Simulation summary

Q: What does LAK on r2SCAN geometries give for an In atom (neighbours O at 2.08, 2.10, 2.11, 2.13 and 2.32 Å; nearest metal Ga at 3.14 Å; 3.81 Å from the defect) at an O vacancy (charge +1; the missing O was bonded to 1 In, 1 Ga and 2 Zn; nearest metals Ga at 1.6 Å, In at 2.1 Å, Zn at 2.5 Å, Zn at 2.5 Å and Zn at 3.7 Å) in amorphous InGaZnO4 cooled from the melt at 3 K/ps (remark: not checked against measurements; a learned potential made the glass; the isotropic part lacks core polarization; this form is never the stable one in HSE06)?
A: The isotropic hyperfine interaction with the indium-115 nucleus is 99.0 MHz, the ¹¹⁵In A-tensor principal value (smallest by absolute value) is 97.0 MHz, the second-strongest principal hyperfine coupling to the indium-115 nucleus is 97.0 MHz and the largest-magnitude eigenvalue of the In-115 hyperfine matrix is 101 MHz.